monoclinic CrMn₃P₄ (No. 6) was studied in r2SCAN meta-GGA, where its density equals 5.19 g/cm³, its energy above competing phases equals 15 meV/atom, its cohesive energy equals 3.88 eV/atom and its states at Fermi level equals 0.49 per eV per atom. Within r2SCAN meta-GGA, tetragonal Fe₇As (No. 139) is found to have a density of 7.95 g/cm³, an energy above competing phases of 20 meV/atom, a cohesive energy of 4.46 eV/atom and a states at Fermi level of 0.54 per eV per atom. Within DFT (PBE), monoclinic KNaV₂O₆ (No. 15) is found to have a density of 2.73 g/cm³, an energy above competing phases of -13 meV/atom and a cohesive energy of 5.51 eV/atom. Within r2SCAN meta-GGA, hexagonal SiHS (No. 172) (spin-paired calculation) is found to have a density of 1.33 g/cm³ and a cohesive energy of 3.67 eV/atom. alpha-tellurium(IV) oxide was studied in r2SCAN meta-GGA, where its density equals 5.86 g/cm³, its energy above competing phases equals -63 meV/atom and its cohesive energy equals 3.71 eV/atom. In experiments on it, the density is 6 g/cm³ (paratellurite, 293 K) and the cohesive energy is 3.57 eV per atom (heats of formation). NiTiS3 (C2/m) was studied in r2SCAN meta-GGA, where its density equals 3.92 g/cm³, its cohesive energy equals 4.71 eV/atom and its states at Fermi level equals 0.034 per eV per atom. Li5CuO3 (C2/m) was studied in r2SCAN meta-GGA, where its density equals 3.07 g/cm³, its energy above competing phases equals 27 meV/atom and its cohesive energy equals 3.98 eV/atom. monoclinic Tl₂Hg₃S₄ (No. 15) was studied in r2SCAN+rVV10, where its density equals 8.07 g/cm³, its energy above competing phases equals 24 meV/atom and its cohesive energy equals 2.42 eV/atom. triclinic Mg₂Hf₃Ta₂O₁₃ (No. 1) was studied in DFT (PBE), where its density equals 8.56 g/cm³, its energy above competing phases equals 72 meV/atom and its cohesive energy equals 7.00 eV/atom. Within r2SCAN meta-GGA, CeCoGe (P4/nmm) is found to have a density of 7.68 g/cm³, an energy above competing phases of 9 meV/atom, a cohesive energy of 4.78 eV/atom and a states at Fermi level of 1.23 per eV per atom. Within r2SCAN+rVV10, tetragonal LiAlSiS₄ (No. 82) is found to have a density of 2.22 g/cm³, an energy above competing phases of 12 meV/atom and a cohesive energy of 4.36 eV/atom. Within r2SCAN+U, monoclinic Pb₂MnSiO₆ (No. 4) is found to have a density of 6.26 g/cm³ and an energy above competing phases of 77 meV/atom. Within r2SCAN+rVV10, KHSO4 (P212121) is found to have a density of 2.48 g/cm³, an energy above competing phases of 17 meV/atom and a cohesive energy of 4.22 eV/atom. Experiment gives KHSO4 (mercallite, Pbca) a density of 2.32 g/cm³. Within r2SCAN+rVV10, B2SeS2 (P21/m) is found to have a density of 2.44 g/cm³ and a cohesive energy of 4.63 eV/atom. Within r2SCAN+U+rVV10, rhombohedral TiVMo₂O₆ (No. 146) is found to have a density of 5.80 g/cm³ and an energy above competing phases of 18 meV/atom. Within r2SCAN+rVV10, orthorhombic KCuZrS₃ (No. 63) is found to have a density of 3.80 g/cm³ and a cohesive energy of 4.88 eV/atom.